Calculated properties

With DFT-PBEsol, we obtain for Pb2HfTiO6 (lead hafnium titanium oxide) (P4/mmm) (at a pressure of 3 GPa) a hole mass (harmonic mean over directions) of 0.415 m_e.
With GLLB-SC, we obtain for InGaSSe (P3m1) (+3% (0001) biaxial strain, out-of-plane dimension fixed) a hole mass (harmonic mean over directions) of 0.304 m_e.
Calculations on Zn2InAl3O8 (zinc indium aluminum oxide) (Cm) with PW91 (remark: doubtful) yield a hole mass (harmonic mean over directions) of 2.127 m_e.
Calculations on WMo3S8 (Pmm2) (+1.2% biaxial strain in the (010) plane) with PBE+D3(BJ) yield a hole mass (harmonic mean over directions) of 0.658 m_e, an energy relative to the unstrained cell of 3.971 meV/atom and a mean in-plane stress, positive in tension of 3.256 GPa.
With DFT-PBEsol, we obtain for In2Ga2Al3P7 (I-4m2) (-3% uniaxial strain along [001], other dimensions held) a hole mass (harmonic mean over directions) of 0.383 m_e, an energy relative to the unstrained cell of 7.450 meV/atom and a uniaxial stress, positive in tension of -3.614 GPa.
With DFT-PBEsol, we obtain for CuPt-ordered Ga2PAs (R3m) a hole mass (harmonic mean over directions) of 0.138 m_e, a shear modulus (Hill average) of 48.04 GPa, a Young's modulus (Hill average) of 119.3 GPa, an elastic constant C11 of 149.1 GPa and an elastic constant C12 of 45.22 GPa.
Calculations on Sc2GaAlO6 (R3) with DFT-PBEsol (remark: doubtful) yield a hole mass (harmonic mean over directions) of 2.459 m_e.
Calculations on NaBaZrBiO6 (F-43m) with DFT-PBE (remark: doubtful) yield a hole mass (harmonic mean over directions) of 1.484 m_e.
With DFT-PBEsol, we obtain for Y3Au3Sb4 (yttrium gold antimonide) (I-43d) (+2.4% biaxial strain parallel to (001)) a hole mass (harmonic mean over directions) of 0.850 m_e, an energy relative to the unstrained cell of 12.51 meV/atom and a mean in-plane stress, positive in tension of 3.450 GPa.
With GLLB-SC, we obtain for ZrPtS4 (P2/m) a hole mass (harmonic mean over directions) of 0.533 m_e.
Calculations on Li2H6SeSO10 (P1) with DFT-PBEsol (remark: doubtful) yield a hole mass (harmonic mean over directions) of 4.205 m_e.
Calculations on CaPbCl4 (calcium lead chloride) (P4/nmm) with DFT (LDA) yield a hole mass (harmonic mean over directions) of 1.791 m_e.
Calculations on Ga3PAs2 (P3m1) with DFT-PBEsol yield a hole mass (harmonic mean over directions) of 0.115 m_e.
With rev-vdW-DF2, we obtain for W2Se3Te (P3m1) (-3% strain along [11-20], no Poisson relaxation) (remark: doubtful) a hole mass (harmonic mean over directions) of 1.189 m_e.
With DFT-PBEsol, we obtain for monoclinic Li2CO3 (-2.25% biaxial strain parallel to (100)) (remark: doubtful) a hole mass (harmonic mean over directions) of 5.143 m_e.
Calculations on K2Na2OI2 (I4/mmm) with PBE+D3(BJ) (remark: doubtful) yield a hole mass (harmonic mean over directions) of 1.518 m_e.